First-principles data

| compound | symmetry | theory | energy of formation [eV per atom] |
|---|---|---|---|
| YMoW3Cu3O12 | R-3 | r2SCAN | -1.86 |